Computed values

NaCu2NbS4 [P-42m] by r2SCAN meta-GGA => high-frequency dielectric constant ε<sub>∞</sub> 4.81
monoclinic LiY<sub>3</sub>SiSe<sub>6</sub>S [P2<sub>1</sub>] by r2SCAN meta-GGA => high-frequency dielectric constant ε<sub>∞</sub> 7.40
tetragonal lithium thulium oxide (LiTmO<sub>2</sub>) [I4<sub>1</sub>/amd] by r2SCAN meta-GGA => high-frequency dielectric constant ε<sub>∞</sub> 3.51, frequency of the lowest-lying optical mode 120 cm-1, highest phonon frequency at Γ with the non-analytical term correction 696 cm-1, ν(Li) for oscillation in unison with its own images 290 cm-1
monoclinic SrAlSiN<sub>3</sub> [Cc] by r2SCAN meta-GGA => high-frequency dielectric constant ε<sub>∞</sub> 4.56, lowest zone-center optical phonon frequency 121 cm-1, highest phonon frequency at Γ with the non-analytical term correction 1048 cm-1, average frequency of the IR-active modes 234 cm-1
KScS2 [R-3m] by r2SCAN meta-GGA => high-frequency dielectric constant ε<sub>∞</sub> 5.11, lowest zone-center optical phonon frequency 118 cm-1, highest phonon frequency at Γ with the non-analytical term correction 375 cm-1
brannerite-type ZnV<sub>2</sub>O<sub>6</sub> by r2SCAN meta-GGA => high-frequency dielectric constant ε<sub>∞</sub> 5.31, frequency of the lowest-lying optical mode 74 cm-1, highest phonon frequency at Γ with the non-analytical term correction 987 cm-1, greatest of the three principal refractive indices 2.43, largest principal component of the Born dynamical charge on vanadium 6.49 e
rhombohedral magnesium hafnium fluoride (MgHfF<sub>6</sub>) [R-3] by r2SCAN meta-GGA => high-frequency dielectric constant ε<sub>∞</sub> 1.97, lowest zone-center optical phonon frequency 54 cm-1, highest phonon frequency at Γ with the non-analytical term correction 660 cm-1
orthorhombic lithium niobium oxide (Li<sub>3</sub>NbO<sub>4</sub>) [Cmcm] by r2SCAN meta-GGA => high-frequency dielectric constant ε<sub>∞</sub> 2.94, lowest zone-center optical phonon frequency 83 cm-1, highest phonon frequency at Γ with the non-analytical term correction 868 cm-1
monoclinic sodium neptunium oxide (Na<sub>5</sub>NpO<sub>6</sub>) [C2/m] by r2SCAN meta-GGA => high-frequency dielectric constant ε<sub>∞</sub> 3.21, frequency of the lowest-lying optical mode 59 cm-1, highest phonon frequency at Γ with the non-analytical term correction 685 cm-1, ν(Na) for oscillation in unison with its own images 220 cm-1
HfZrO4 [P-4m2] by DFT (PBEsol) => high-frequency dielectric constant ε<sub>∞</sub> 5.38, lowest zone-center optical phonon frequency 91 cm-1, highest phonon frequency at Γ with the non-analytical term correction 713 cm-1, average frequency of the IR-active modes 102 cm-1
trigonal molybdenum selenide (MoSe<sub>2</sub>) [P31m] by r2SCAN meta-GGA => high-frequency dielectric constant ε<sub>∞</sub> 23.46 [measured: MoSe2 (2H, P63/mmc): electronic permittivity = 17.1 (in the basal plane, infrared reflectivity)]
hexagonal SrZnOS [P6<sub>3</sub>mc] by r2SCAN meta-GGA => high-frequency dielectric constant ε<sub>∞</sub> 4.39, lowest zone-center optical phonon frequency 64 cm-1, highest phonon frequency at Γ with the non-analytical term correction 618 cm-1, average frequency of the IR-active modes 213 cm-1